Computed values

[optB88-vdW on rev-vdW-DF2 geometries] adsorbate-free W2N(001) (tetragonal, β-Mo2N prototype), ordered monolayer of the thiol C6H6S (R-SH → RS* + ½ H2, R = phenyl), surface density 3.64 molecules per nm², 2 in each cell (remark: not checked against measurements; noisy by about 0.05 eV): Φ_bare = 4.23 eV
[DFT-r2SCAN] zinc-blende GaAs (F-43m), S_As-V_Ga pair, charge -2, C3v symmetry, local vibrational mode: the only one, 2-fold degenerate (remark: may lie within the host's longitudinal optical band): fractional contribution of the defect's sulfur atom to the kinetic energy of the mode = 0.72, squared amplitude of the normalized mass-weighted eigenvector on a Ga atom 2.38 Å from the defect S, largest of 3 such values = 0.06, fraction of the mode's kinetic energy on a Ga atom 2.38 Å from the defect's S atom (2nd largest fraction among 3 such atoms) = 0.05, mode KE fraction on one Ga at 2.38 Å from defect S (3rd highest of 3 values) = 0.05
[a mean-field microkinetic model on rev-vdW-DF2 (worse than guessing on published processes)] three-step thermal ALD of MoSi2 (MoOCl4 pulse, then SiCl4 pulse, then H2 pulse) on Si-terminated hexagonal MoSi2(10-11), doses: 10 Pa for 2 s then 100 Pa for 10 s then 100 Pa for 10 s, with 5 s purges (remark: this model missed its lab check; some by-products' volatility is assumed; saturation is unsure, as dense layers rebuild the surface; no growth of MoSi2, with solid MoCl2 favoured; that may be false, as this functional puts deposition too far uphill): net per-cycle Mo growth at 100 °C = 0.00 atoms/nm², net per-cycle Si growth at 100 °C = 0.00 atoms/nm², net per-cycle Mo growth at 200 °C = 0.00 atoms/nm², net per-cycle Si growth at 200 °C = 0.00 atoms/nm²
[ωB97X-D3(BJ)] the product complex of the gas-phase ligand exchange BH2Br + AlH3 → BH3 + AlH2Br, singlet: entropy relative to the separated reactants at 298 K and 1 bar = -137.2 J/(mol K), B–Al distance for the extra bond between the two reactants = 2.14 Å, Mayer bond index of the additional B–Al bond joining the two reactants = 0.40, B–H distance for the extra bond between the two reactants = 1.29 Å, Mayer bond index of the additional B–H bond joining the two reactants = 0.52, overall charge on the first reactant's atoms by Hirshfeld (stockholder) partitioning = -0.31 e
[G0W0@ωB97X-D3(BJ)//ωB97X-D3(BJ)] gaseous ScCp2H, name: bis(cyclopentadienyl)hydridoscandium (remark: not checked against measurements): negative of the energy of occupied level 13 relative to vacuum, counted from the highest, degenerate levels grouped = 26.9 eV, negative of the energy of occupied level 14 relative to vacuum, counted from the highest, degenerate levels grouped = 37.6 eV
[ωB97M-V/SMD//B3LYP-D4] the aqueous cleavage of the Ge-Ge bond of Ge(GeH3)2(OH)-GeH3 (a cluster model of germanium) by OH⁻ with N(CH3)4⁺, 3 further explicit waters, etchant at 1 mol/L, its parts already together, direct path with no adduct (remark: this method missed its lab check; ωB97M-V's barriers for Ge and SiGe are far above those from measured etch rates): Gibbs energy of activation at 25 °C taken as the largest increase from the reactants or any preceding minimum = 73.4 kJ mol⁻¹, log10 of the Eyring rate constant per bond (s⁻¹) at 25 °C and 1 M preassociated etchant = -0.1
[r²SCAN+rVV10] (111) surface of β-PbF2, reaction Pb(Me2amd)* + F* + H(Me2amd)(g) → Pb(Me2amd)2* + HF(g) (Me2amd = N,N'-dimethylacetamidinate) at a top Pb atom (originally bonded to 7 F), 1.35 nm^2 surface supercell (remark: not checked against measurements; may include a rearrangement of the surface): ΔE of ligand uptake = 0.77 eV
[DFT-r2SCAN] amorphous In-Zn oxide (In:Zn = 5:1), O atom (bonded to 2 In and 1 Zn; to 3 In and 1 Zn without the defect; 1.68 Å from the defect) at interstitial H (charge -1; as a hydroxyl; nearest metals Zn at 2.4 Å, In at 2.6 Å, In at 2.9 Å, In at 3.0 Å and In at 3.0 Å) (remark: not checked against measurements; a learned potential made the glass; the structure isn't a minimum in HSE06; it may ionize in a larger cell; metals trap two of the electrons, and in HSE06 such forms are almost never as stable as charge +1; includes a lasting rearrangement of the glass; without the cell's charged background, about 0.2 eV higher per unit of positive charge; with the core hole its sign may differ): O 1s BE shift (initial state only) vs. mean O BE of the defect-free film = -0.64 eV, O 1s BE shift (initial state only, same atom, defective minus pristine) = -0.65 eV
[r²SCAN on HSE06 geometries] hexagonal GaN, Ir_Ga center, charge 0, spin 1, about Cs symmetry, nucleus: Ga with 4 N at 1.94 to 1.96 Å, 3.22 Å from the atom with the most spin, mean of 2 alike: CQ(⁶⁹Ga) = 5.37 MHz, integrated spin magnetization in the atom's Voronoi volume = 0.009 electrons
[PBE0-D3(BJ)//ωB97X-D3(BJ)] the gas-phase dissociative ionization e⁻ + Hf(NHMe)(NMe2)3 → Hf(NHMe)(NMe2)2⁺ + NMe2 + 2 e⁻ (remark: not checked against measurements): thermochemical onset at 0 K = 9.23 eV
[r²SCAN+rVV10] a single N adatom on bare MgO(100) (remark: not checked against measurements): E_ads (vs. isolated atom, negative = bound) = -0.924 eV
[PBE0-D3(BJ)/SMD//B3LYP-D4] the aqueous cleavage of the Si-O bond of SiH(CH3)2-OSiH3 (a cluster model of a silylated oxide or low-k film) by H3PO4, 3 further explicit waters, etchant at 1 mol/L, direct path with no adduct (remark: this method missed its lab check): Gibbs energy of activation at 25 °C taken as the largest increase from the reactants or any preceding minimum = 88.7 kJ mol⁻¹, base-10 logarithm of the per-bond Eyring rate in s⁻¹ at 25 °C and an etchant concentration of 1 mol L⁻¹ = -2.7